DFT results

CCSD(T)//ωB97X-D3(BJ) predicts that the gas-phase dissociative electron attachment e⁻ + SiH3OO → SiH3O + O⁻ (parent molecule: silylperoxyl radical) (remark: not checked against measurements) has a thermochemical threshold E_th(0 K) of 1.20 eV.
LAK on r²SCAN geometries predicts that an O atom (bonded to 2 In, 1 Ga and 1 Zn at 1.99 to 2.18 Å) in amorphous In-Ga-Zn oxide (In:Ga:Zn = 3:1:1) (defect-free, quenched sample 1) (remark: such values missed their lab check; a learned potential made the glass) has a ¹⁷O quadrupolar coupling constant C_Q of 2.16 MHz.
ωB97M-V without VV10//ωB97X-D3(BJ) gives gaseous GeF3I (name: trifluoroiodogermane) a dipole moment of 2.62 D.
r²SCAN-D4/SMD//B3LYP-D4 with no outer waters predicts that the aqueous conversion of [NbOCl(OH)3(H2O)]⁻ (distorted octahedral, singlet) to [NbOCl(OH)3]⁻ (square pyramidal, singlet) (balanced by liquid water) (remark: not checked against measurements) has a ΔG°(25 °C) of 0.1 kJ/mol.
HSE06+rVV10 on r²SCAN+rVV10 geometries predicts that isolated Pd atom on a suspended pristine 1H-WSe2 monolayer (remark: the same calculation in r2SCAN+rVV10 missed its lab check) has an E_b at the lowest-energy site, relative to the free atom (positive = bound) of 1.88 eV and an E_TS (through-sheet penetration, free atom = 0) of 2.09 eV.
PBEsol gives the gold impurity atom on the (111) facet of cubic nickel (Ni) (Fm-3m) (Au_Ni substitution in the A-step edge row, unreconstructed (557) vicinal with 12.0 Å wide terraces, 1 Au per 7.3 Å of step) (remark: converged only to about 0.04 eV) a work-function shift Δφ with respect to the clean surface of 0.06 eV.
rev-vdW-DF2 predicts that outward diffusion of F at the Si-terminated Mo3Si(110) surface (1.5 F atoms/nm², from its most stable site 2.15 to 4.3 Å deep to that up to 2.15 Å deep) (remark: not checked against measurements) has an overall classical barrier height (ZPE excluded) of 0.48 eV, a ΔZPE‡ of -0.02 eV and a pre-exponential factor at 300 °C of 6.2e+12 s⁻¹.
HSE06 ΔSCF on r²SCAN geometries predicts that the H–vacancy complex (H_i–Vac_Al) in 2H-aluminum nitride (charge -2, atom: N with 3 Al at 1.79 to 1.80 Å, 2.1 Å from the defect) (remark: such values missed their lab check) has a N 1s binding energy shift with respect to the pristine bulk of -2.58 eV.